Calculated properties

N_O defect in amorphous InGaZnO4 with a low mass density of 5.53 g cm⁻³, original O-site coordination: 1 Ga + 3 In at 1.87, 2.11, 2.24 and 2.42 Å, respectively by HISS (remark: a learned potential made the glass; not checked against measurements, and a related check on crystals missed; a single hole may be bound too weakly; one site in one model; includes a lasting rearrangement of the glass) => correlation energy U -0.60 eV
N on O's site in amorphous In-Ga-Zn oxide (In:Ga:Zn = 2:3:1), mean over 3 sites with 2 In + 2 Ga around the replaced O by hybrid DFT (HSE06) (remark: a learned potential made the glass; not checked against measurements, and a related check on crystals missed; a single hole may be bound too weakly) => correlation energy U -0.51 eV
threefold-coordinated Si atom with one dangling bond and three C neighbours, near the interface between SiO2 and the polar (0001) and (000-1) faces of 4H-SiC (model no. 3), 4H-SiC(0001) Si-face/SiO2, interface no. 1, 0.7 Å on the semiconductor side by HISS (remark: one site in one model; the same calculation in HSE06 failed its lab check) => effective Hubbard correlation energy U of the defect at charge 0 1.49 eV
an interstitial O2 molecule in amorphous In-Ga-Zn oxide (In:Ga:Zn = 1:2:1), at a site beside a void where it rests at charge 0 as a triplet O2 molecule, with O bonded to no metal, and O bonded to Zn at 2.32 Å by DD-PBE0 (remark: a learned potential made the glass; not checked against measurements, and a related check on crystals missed; one site in one model) => correlation energy U 0.53 eV
an O vacancy near the interface of amorphous SiO2 on amorphous InGaZnO4 (model 2), 5.2 Å into the amorphous InGaZnO4 from interface 1, at a site bonded to 1 Ga + 1 In + 2 Zn by TASK (remark: one site in one model; a nearby site is lower; a lower state of another sort isn't counted; not converged with the cell's size; a lower structure may be missing; the same calculation in HSE06 missed its lab check) => effective Hubbard correlation energy U of the defect at charge +1 -1.00 eV
self-trapped holes (peroxide, charge state +2) in amorphous Ga-Zn-O (Ga:Zn = 2:1), residing within a few Å of an O atom with states at the top of the valence band, original first shell: 1 Ga at 1.82 Å, 2 Zn at 1.90 and 1.94 Å by HISS (remark: a learned potential made the glass; not checked against measurements, and a related check on crystals missed; a single hole may be bound too weakly; one site in one model; a lower form of another sort isn't counted) => correlation energy U -1.59 eV
missing N atom near the interface of an Al2O3 film on Al0.25Ga0.75N(0001), Ga-face (0001) Al0.25Ga0.75N/Al2O3 interface 1, 1.5 Å on the Al0.25Ga0.75N side, bonded to 1 Al + 3 Ga by TASK (remark: one site in one model; the defect moves or rebonds away from this site; the same calculation in HSE06 missed its lab check) => effective Hubbard correlation energy U of the defect at charge 0 -0.87 eV
substitutional N at the O site in a-InGaZnO with In:Ga:Zn = 5:1:6, originally fourfold-coordinated O site, 2.03 Å to In, 2.05 Å to Zn, 2.09 Å to In, 2.44 Å to Zn by HSE06 (relaxed in HSE06) (remark: a learned potential made the glass; not checked against measurements, and a related check on crystals missed; one site in one model) => correlation energy U -0.36 eV
interstitial H near the interface of Al2O3 on GaN(0001), 0.8 Å into the GaN from interface 2, the N face, (000-1), of GaN against Al2O3, bonded to 1 N at charge +1, bonded to 3 Al at charge -1 by DFT (r2SCAN) (remark: one site in one model; the H stays a proton, with its electrons on the stack's own atoms; its depth differs with its charge; the same calculation in HSE06 missed its lab check) => effective Hubbard correlation energy U of the defect at charge 0 -3.06 eV
substitutional N at the O site in a-InGaZnO with In:Ga:Zn = 10:1:1, original O-site coordination: Ga, Zn and In at 1.83, 1.94 and 2.13 Å, respectively by HISS (remark: a learned potential made the glass; not checked against measurements, and a related check on crystals missed; a single hole may be bound too weakly; one site in one model; may include the glass's own relaxation) => correlation energy U 0.83 eV
interstitial hydrogen near the interface of SiO2 with Si0.75Ge0.25(001) pseudomorphically strained to Si, within amorphous SiO2, 2.0 Å off interface 2, attached to 1 O in charge state q = +1, to 1 H in charge state q = -1 by hybrid DFT (HSE06) (remark: one site in one model; the defect moves or rebonds away from this site; its depth differs with its charge; this method missed its lab check) => effective Hubbard correlation energy U of the defect at charge 0 -0.04 eV
O vacancy close to the o-Hf0.5Zr0.5O2(100)/a-SiO2 heterointerface, o-Hf0.5Zr0.5O2, 4.5 Å from interface 1, 2×Hf + 1×Zr coordination by HISS (remark: one site in one model; the same calculation in HSE06 missed its lab check) => effective Hubbard correlation energy U of the defect at charge +1 0.20 eV